Q: What does r²SCAN + T-matrix and Boltzmann transport give for the point defect W$_{Zn}$ in rhombohedral ZnInGaO$_4$ [#160] (ordered model, q = +4, n$_{def}$ = 1×10²⁰ cm⁻³, without phonon-carrier scattering) (remark: this method missed its lab check on dopants that give free carriers; the defect's scattering is probably a little low; the real, disordered material conducts heat much less well)?
A: The 300 K lattice thermal conductivity k$_{⊥c}$ is 16.1 W m⁻¹ K⁻¹ and the lattice thermal conductivity along the c axis at 300 K is 13.2 W m⁻¹ K⁻¹.

Q: What does rev-vdW-DF2 give for C$_2$H$_4$ adsorbed on the mixed aluminum/scandium-terminated (111) face of Al$_3$Sc already covered with 13.8 nitrogen atoms per square nanometer (simulation cell of 1.16 nm² in the surface plane) (remark: this method missed its lab check on clean surfaces; the surface itself rearranges; the layer rearranges into a lower form than its reference; the layer is metastable)?
A: The ΔE$_{ads}$ (negative for stable adsorption) is -1.53 eV and the E$_{ads}$ − E$_{ads}$(clean surface), positive if weaker is -0.54 eV.

Task: estimate the optB88-vdW//rev-vdW-DF2 result for the reaction Ir(acac)3(g) + 5/8 chd(g) → Ir(s) + 9/8 C6H6(g) + 29/8 CH3CHO(g) + 19/8 CH2CO(g) (acac: acetylacetonate, chd: 1,3-cyclohexadiene) (remark: this method missed its lab check, putting depositions too far uphill).
Answer: E$_{elec}$(products) − E$_{elec}$(reactants) 4.32 eV, reaction free energy ΔG(T = 200 °C, p$_i$ = 1 bar for each gas) -0.88 eV, reaction free energy ΔG(T = 300 °C, p$_i$ = 1 bar for each gas) -1.84 eV and reaction free energy ΔG(T = 400 °C, p$_i$ = 1 bar for each gas) -2.79 eV

Task: estimate the HSE06 on r²SCAN geometries result for an H atom (neighbours Zn at 1.64 Å (which has 3 O), Zn at 1.68 Å (3 O); nearest O at 2.85 and 2.92 Å) at an O vacancy holding two H (charge +1; as two H on metals; the missing O was bonded to 4 Zn; nearest metals Zn at 1.8 Å, Zn at 2.1 Å, Zn at 2.5 Å, Zn at 2.8 Å and Ga at 3.4 Å) in amorphous phase of In-Ga-Zn-O with 1:3:6 cation stoichiometry (remark: a learned potential made the glass; the structure isn't a minimum in HSE06; this form is never the stable one in HSE06).
Answer: s-channel spin population in the atom's projector augmented-wave sphere 0.001 electrons

Task: estimate the HSE06 on r²SCAN geometries result for an O atom (bonded to 2 In and 1 Zn; 2.12 Å from the defect) at interstitial H (charge +1; as a hydroxyl; nearest metals Ga at 2.5 Å, Zn at 2.6 Å, In at 2.8 Å, In at 2.8 Å and In at 3.0 Å) in amorphous In-Ga-Zn oxide (In:Ga:Zn = 2:2:1) (remark: such values missed their lab check; a learned potential made the glass).
Answer: NQCC C_Q for ¹⁷O 4.72 MHz

Task: estimate the optB88-vdW//r²SCAN+rVV10 result for the reaction O-H* + HfI4 → O-HfI3* + HI at a full inhibitor layer of trimethoxy(propyl)silane (bound by Si(nPr)(OMe)3 + H* → SiC5H13O2* + CH4O; 2.5 per nm²) on amorphous HfO2 with 6.7 OH per nm² (1.19 nm² cell) (remark: not checked against measurements; an unconfirmed saddle; one patch of a glass that a learned potential made).
Answer: transition-state energy relative to the separated reactants 0.49 eV, activation barrier from the adsorbed state 1.23 eV and E$_{TS}$(inhibited) − E$_{TS}$(uninhibited), each at its best site 2.47 eV

Q: What does HSE give for the point defect Sc$_{i}$ in diamond cubic Si [#227] (charge +1, spin 1, about C3v symmetry, nucleus: Si with 4 Si at 2.32 to 2.49 Å and 1 Sc at 2.51 Å, 2.51 Å from the atom with the most spin, mean of 3 alike) (remark: the ground state is unsure; the isotropic part lacks core polarization)?
A: The ²⁹Si isotropic hyperfine coupling constant is -25.7 MHz and the anisotropic part b of the silicon-29 hyperfine interaction (where A∥ = a + 2b) is -1.89 MHz.

Q: What does rev-vdW-DF2//r²SCAN+rVV10 give for the reaction Mo(C6H6)2 → C12H11Mo* + H* (by C-H scission) at a full inhibitor layer of butanethiol (bound by BuSH → C4H9* + S* + ½ H2; 2.7 per nm²) on W(110) (clean surface) (lateral cell area: 1.48 nm²) (remark: not checked against measurements; a structure isn't fully relaxed; the inhibitors move aside, over an unknown barrier)?
A: The adsorbed-product state energy with respect to the isolated reactants is -0.09 eV.